First-principles data

Formula, Space group, Functional, Energy of formation [eV per atom]
TaNiP2, P6_3/mmc, DFT (r2SCAN), -0.75